a mean-field microkinetic model on r²SCAN+rVV10//rev-vdW-DF2 (worse than guessing on published processes) gives thermal ALD of MoSi2 on Si-terminated hexagonal MoSi2(10-11) from MoH2Cp2, then SiHCl3, then H2 (doses: 10 Pa for 2 s then 100 Pa for 10 s then 100 Pa for 10 s, with 5 s purges) (remark: this model missed its lab check; growth from the precursor alone may be false; the model has no sink for the precursor's carbon, so any that stays limits growth; some by-products' volatility is assumed; no growth of MoSi2, with solid C favoured; that may be false, as this functional puts deposition too far uphill) a net growth per cycle (GPC) of Mo at 200 °C of 0.00 atoms/nm² and a net growth per cycle (GPC) of Si at 200 °C of 0.00 atoms/nm².
a mean-field microkinetic model on optB88-vdW//rev-vdW-DF2 (worse than guessing on published processes) gives thermal atomic layer deposition of Mo on the (111) face of molybdenum from allyldicarbonyl(cyclopentadienyl)molybdenum(II) and then H2O (doses: 10 Pa for 2 s then 100 Pa for 10 s, with 5 s purges) (remark: this model missed its lab check; the precursor already loosens a ligand as it lands; the model has no sink for the precursor's carbon, so any that stays limits growth; saturation is unsure, as dense layers rebuild the surface; self-limited growth) a net growth per cycle (GPC) of Mo at 400 °C of 3.3 atoms/nm².
a mean-field microkinetic model on r²SCAN+rVV10//rev-vdW-DF2 (worse than guessing on published processes) gives thermal atomic layer deposition of Mo5Si3 on Si-terminated Mo5Si3(110) using Mo((CH3)3CN)2(N(CH3)2)2 followed by SiH3N(CH3)2 (doses: 10 Pa for 2 s then 100 Pa for 10 s, with 5 s purges) (remark: this model missed its lab check; growth from the precursor alone may be false; the model has no sink for the precursor's carbon, so any that stays limits growth; no growth of Mo5Si3, with solid SiC favoured; that may be false, as this functional puts deposition too far uphill; not yet steady) a net growth per cycle (GPC) of Mo at 400 °C of 0.029 atoms/nm² and a net growth per cycle (GPC) of Si at 400 °C of 0.057 atoms/nm².